CH₂CCHC on O/Ru(0001) at an O precoverage of 9.8 atoms/nm², lateral cell area: 1.02 nm² by optB88-vdW//rev-vdW-DF2 (remark: the same calculation in rev-vdW-DF2 missed its lab check on clean surfaces; the layer rearranges into a higher form than its reference, and a lower one may exist) => formation energy referenced to gas-phase CH₄ and H₂ 5.05 eV, ΔE_ads relative to the clean surface (positive = weaker adsorption) 1.57 eV
Si-I, In–Fe defect pair (In_Si–Feᵢ), charge 0, spin 3/2, about C2v symmetry, nucleus: Si with 4 Si at 2.35 to 2.36 Å, 5.95 Å from the atom with the most spin, mean of 2 alike by DD-PBE0 on HSE06 geometries => atomic spin population (Voronoi partitioning) 0.016 electrons